{"compound": "trimethylsilylated α-cristobalite SiO2(101) (2.4 OSiMe3/nm², 2.4 OH/nm²)", "system": "band of the rock of CH3 bonded to Si (mixed with the antisymmetric Si-C stretch of CH3 bonded to Si; motion of the slab's own bonds; the 2nd highest in wavenumber of 3 such; 5 modes per cell) at the reacting site after the step O-H* + HfCl4 → O-HfCl3* + HCl, 1.6 nm² supercell", "method": "PBEsol", "remark": "not checked against measurements; one of several forms of this termination; the product may have lower forms; less sure, as it couples to atoms that were held; rough, from few k-points", "infrared intensity (per cell, summed over both in-plane directions) [km/mol]": 610}
{"compound": "Si(100)-(2×1), with one NH2 and one H on each dimer, and every NH2 on the same side of the row", "system": "band of the umbrella of CH3 bonded to N (3 modes per cell) at the reacting site after the step N-H* + Hf(NEtMe)4 → N-Hf(NEtMe)3* + HNEtMe, 1.2 nm² cell", "method": "rev-vdW-DF2", "remark": "not checked against measurements; the product may have lower forms", "infrared intensity (per cell, field normal to the surface) [km/mol]": 1.1}
{"compound": "(0001)-oriented β-Si3N4 with 6.0 NH2 and 6.0 NH surface species per nm²", "system": "band of the scissor of NH2 bonded to Si (the lower in wavenumber of 2 such; 2 modes per cell) at the reacting site after the step Ru(chd)(CO)3 → Ru(chd)(CO)2* + CO (chd = 1,3-cyclohexadiene), 1.5 nm² supercell", "method": "PBEsol", "remark": "not checked against measurements; the product may have lower forms", "infrared intensity (per cell, field normal to the surface) [km/mol]": 25}
{"compound": "bare Ru(0001)", "system": "band of the umbrella of CH3 bonded to N (2 modes per cell) at the reacting site before the step SiMe3* → SiMe2* + Me* (earlier: SiMe3(NMe2) dissociates at its bond to NMe2), 1.0 nm² cell", "method": "r2SCAN+rVV10", "remark": "not checked against measurements", "infrared intensity (per cell, field normal to the surface) [km/mol]": 1.3}
{"compound": "amorphous InGaZnO4 with 6.9 OH per nm²", "system": "band of the Mo-O stretch of O bonded to Ga and Mo (the lower in wavenumber of 2 such; one mode per cell) at the reacting site after the step O-MoO2Cl* + H2O → O-MoO2(OH)* + HCl (earlier: MoO2Cl2 binds at O-H and loses Cl as HCl), 1.2 nm² cell", "method": "r2SCAN+rVV10", "remark": "not checked against measurements; one small patch, and a learned potential made the glass; the product may have lower forms", "infrared intensity (per cell, field normal to the surface) [km/mol]": 0.0}